Crystal & System & Method & Remark & Energy to release H to an interstitial site 5.8 Å into amorphous InGaZn4O7, Fermi level at the VBM of amorphous InGaZn4O7 [eV] & EB, positive when bound, relative to interstitial H 5.8 Å deep in amorphous InGaZn4O7, EF = E_CBM of amorphous InGaZn4O7 [eV] \\
\hline
H-decorated O vacancy near the interface of amorphous HfO2 on amorphous InGaZn4O7 & a-InGaZn4O7 side of interface 1, d = 0.6 Å & r²SCAN & one site in one model; the defect moves or rebonds away from this site; a lower state of another sort isn't counted; a lower structure may be missing; the passivant doesn't stay bonded at the defect; a nearby site is lower; includes a wider rearrangement of the stack; its depth differs with its charge; not checked against measurements & 1.14 & 1.14 \\